Within revTPSS, Ti3Pt (Pm-3n) (+1.5% shear strain between [001] and [110]) is found to have a density of states within about 0.2 eV of the Fermi energy of 1.240 states/eV per atom.
Ru3ScC (Pm-3m) was studied in SOGGA, where its density of states within about 0.2 eV of the Fermi energy equals 0.728 states/eV per atom.
Ti6ZnSn (Pm-3) (on the lattice of Ti6ZnGa) was studied in BEEF-vdW, where its density of states within about 0.2 eV of the Fermi energy equals 1.203 states/eV per atom.
CoCa3C4 (C2/m) ((100)-plane biaxial strain: +1%) was studied in LDA, where its density of states within about 0.2 eV of the Fermi energy equals 0.300 states/eV per atom, its strain energy per atom equals 0.804 meV/atom and its average in-plane stress (tensile positive) equals 0.882 GPa.
Cu5Ge (Cmmm) was studied in r²SCAN, where its density of states within about 0.2 eV of the Fermi energy equals 0.297 states/eV per atom.
AgSc2Si2 (P4/mbm) was studied in r²SCAN, where its density of states within about 0.2 eV of the Fermi energy equals 0.462 states/eV per atom.
Within LDA, W3Ti (P4/mmm) is found to have a density of states within about 0.2 eV of the Fermi energy of 0.698 states/eV per atom and an average Fermi velocity of 5.954 10⁵ m/s.
GaAlIn2N3Sb (Cm) was studied in TPSS (remark: doubtful), where its density of states within about 0.2 eV of the Fermi energy equals 0.243 states/eV per atom.